Simulation summary

LaY6Te8 (Fm-3m) was studied in r2SCAN+rVV10, where its principal EFG component V$_{zz}$ at the La site equals 0.00 ×10²¹ V/m², its principal EFG component V$_{zz}$ at the Y site equals -1.29 ×10²¹ V/m² and its (V$_{xx}$ − V$_{yy}$)/V$_{zz}$ at the Y site equals 0.93. Within r²SCAN, orthorhombic VNi$_6$Ir (Amm2) is found to have a principal EFG component V$_{zz}$ at the V site of 2.49 ×10²¹ V/m², a (V$_{xx}$ − V$_{yy}$)/V$_{zz}$ at the V site of 0.31, a modulus of the vanadium nuclear quadrupole coupling e²Qq/h of 3.13 MHz and a highest-frequency V NQR line of 0.664 MHz. tetragonal TaOF$_3$ (P4$_2$/mnm) was studied in r2SCAN+rVV10 shifted to the HSE06 gap, where its E$_{onset}$ (direct absorption, α = 1/μm) equals 5.89 eV, its computed E$_{onset}$ − E$_g$ equals 0.22 eV, its E$_{onset}$ (direct absorption, α = 10/μm) equals 5.92 eV, its α at 589 nm (direct transitions only) equals 0.00 per μm and its η$_{max}$ of an ideal 0.5 μm thick solar cell (direct transitions only) equals 0.0 %. Within r²SCAN, orthorhombic Ta$_3$Nb$_2$B$_6$ (Cmmm) is found to have a shortest B–B distance of 1.80 Å, a nearest-neighbour bond length d(Ta–B) of 2.36 Å and a nearest-neighbour bond length d(Nb–B) of 2.40 Å. orthorhombic La$_4$RhPd$_3$ (Pmm2) was studied in r²SCAN, where its shear elastic modulus equals 19.1 GPa, its E-modulus equals 52.6 GPa, its Poisson ratio equals 0.38, its density equals 8.09 g/cm3, its bulk modulus −V(∂P/∂V) equals 73.1 GPa and its A^U equals 0.81. monoclinic InNbO$_4$ (P2/c) was studied in r²SCAN, where its C$_{11}$ equals 269 GPa, its C$_{12}$ equals 151 GPa, its C$_{13}$ equals 154 GPa, its C$_{22}$ equals 249 GPa, its C$_{23}$ equals 113 GPa and its C$_{33}$ equals 295 GPa. C11H10O2 (P-1) was studied in r2SCAN+rVV10 shifted to the HSE06 gap, where its long-wavelength refractive index equals 1.85, its ion-clamped dielectric constant equals 3.43, its real refractive index (589 nm) equals 1.93, its optical anisotropy Δn in the long-wavelength limit equals 0.580, its birefringence at 589 nm equals 0.702 and its Abbe value equals 13. Within r2SCAN+U, monoclinic NaUSiO$_5$ (C2/c) is found to have a nearest-neighbour bond length d(Si–O) of 1.63 Å, a nearest-neighbour bond length d(U–O) of 2.10 Å and a nearest-neighbour bond length d(Na–O) of 2.28 Å. Sc4TiCu5 (P4/mmm) was studied in r²SCAN, where its real dielectric function ε$_1$(633 nm) equals -2.9 and its imaginary relative permittivity (2nk) at 633 nm equals 8.4. monoclinic ScMg$_2$Pd$_2$Zn$_2$ (C2/m) was studied in r²SCAN, where its formation enthalpy equals -0.52 eV/atom. Within r²SCAN, monoclinic Sr$_4$Pt$_2$Ga$_3$ (C2/m) is found to have a ρλ along the worst axis of 47.6 ×10⁻¹⁶ Ω m². Within r2SCAN+U shifted to the HSE06 gap, MnTiMoO6 (P42nm) is found to have a real part of the refractive index at 589 nm with the electric field perpendicular to c of 3.15 and a refractive index n$_c$ at 589 nm of 2.20. Within r²SCAN, monoclinic Bi$_2$CuTaO$_6$ (P2$_1$/c) is found to have a m$_e$* (12° from [001]) of 0.43 m0, an electron effective mass along [010] of 0.49 m0 and a m$_e$* at 12° from the (100) plane normal of 1.3 m0. Within r²SCAN, orthorhombic Zr$_3$Se$_4$ (Cmmm) is found to have an atomic volume of 22.4 Å³ per atom. monoclinic Pd$_5$Bi$_4$ (C2/m) was studied in r²SCAN, where its atomic volume equals 20.8 Å³ per atom. cubic RuIrZnGe (F$\bar{4}$3m) was studied in r²SCAN, where its optical reflectivity R at 450 nm equals 47 %, its optical reflectivity R at 550 nm equals 45 %, its optical reflectivity R at 633 nm equals 40 % and its optical reflectivity R at 650 nm equals 39 %.